Simulation summary

Q: What does LDA give for wolframite-type ScTaO4 (P2/c)?
A: The calculated maximum gap around the Fermi energy is 3.982 eV and the calculated E_LUMO − E_HOMO is 3.982 eV.

Q: What does MACE-MPA-0 (machine-learned potential) give for Nb2NiSi2 (C2/m)?
A: The V/N is 14 Å3/atom.

Q: What does r2SCAN give for the (1 1 0) surface plane of Rh-Cu-Al compound RhCu2Al3 (P4/mmm) (10.7 Å thin film)?
A: The DOS within ~0.2 eV of E_F is 0.321 states/eV per atom.

Task: estimate the MS1 result for neutral V_In (site 2 of 8) in In8P5Sb3 (Cm) (32-atom host supercell, chemical potentials taken from the elemental phases) (remark: doubtful: it includes the strain energy of another functional's geometry).
Answer: ΔE_f 1.8 eV

Q: What does PBEsol give for the (001) surface of CaMgTaN3 (P21/m) (7.7 Å film)?
A: The electron affinity is 3.3 eV.

Q: What does r2SCAN give for YSc3CNS2 (C2/m)?
A: The calculated VBM–CBM gap is 0.0 eV.

Task: estimate the PBEsol+DMFT result for the (101) surface of HfTi3Mn2 (P4/mmm) (8.6 Å film).
Answer: largest lasting magnetic moment of any d shell in the paramagnetic regime 2.964 μB and maximum instantaneous local moment of a d shell 3.288 μB

Task: estimate the HSE06+D3(BJ) result for the tantalum molybdenum selenide TaMoSe4 (Pm).
Answer: calculated VBM–CBM gap 0.0 eV

Task: estimate the HSE06 result for the (0 1 0) surface plane of Ag2SiTe3 (Imm2) (6.5 Å thin film).
Answer: E_vac − E_VBM 5.0 eV

Task: estimate the PBEsol result for Mn5Si3-type Zr5Si3.
Answer: DOS within ~0.4 eV of E_F 0.523 states/eV per atom

Q: What does PBEsol give for the manganese cobalt bismuth sulfide MnCo2Bi3S6 (C2/m)?
A: The density ρ is 7.021 g/cc, the mean NN distance is 2.390 angstrom, the lattice parameter a is 5.851 angstrom, the cell parameter along the b axis is 10.14 angstrom, the lattice constant c is 8.156 angstrom and the conventional-cell β is 104.1 degrees.

Q: What does r2SCAN give for the (0 0 1) surface plane of Ta-W-Mo compound TaW2Mo8 (C2/m) (17.8 Å thin film)?
A: The electron work function is 4.0 eV.

Task: estimate the r²SCAN+D3(BJ)-ATM+SOC result for B_C in tantalum gallium aluminum carbide Ta4GaAlC2 (P-6m2) (substituted fraction x = 1/8).
Answer: DOS within ~0.4 eV of E_F 0.306 states/eV per atom

Q: What does HSEsol give for perovskite CsCaH3 (Pm-3m)?
A: The CBM effective mass is 0.42 m_e.

Q: What does HISS give for the (11-20) surface plane of Ni-Ag-Cu compound NiAgCu2 (R3m) (7.9 Å thin film)?
A: The calculated VBM–CBM gap is 0.0 eV.

Task: estimate the LDA result for the (11-20) surface plane of calcium scandium selenide CaScSe2 (R-3m) (5.9 Å thin film).
Answer: calculated VBM–CBM gap 0.0 eV